Simulation summary

Within r²SCAN ΔSCF on r²SCAN+rVV10 geometries, an O atom (bonded to C and Ti, and to Hf of the surface; one of 3 alike) of intact adsorbed Ti(OMe)4 on hydroxylated monoclinic HfO$_2$ ($\bar{1}$11) facet with 2.3 terminal OH and 2.3 μ-OH groups per nm² (at a coverage of 0.76/nm²) (remark: not checked against measurements; a bond of the surface opens) is found to have a core-level O 1s binding-energy shift (relative to O bonded to C and Ti in gaseous Ti(OMe)4) of 0.49 eV, an initial-state part of the O 1s shift (relative to O bonded to C and Ti in gaseous Ti(OMe)4) of 1.68 eV and a final-state (screening) part of the O 1s shift (relative to O bonded to C and Ti in gaseous Ti(OMe)4) of -1.19 eV.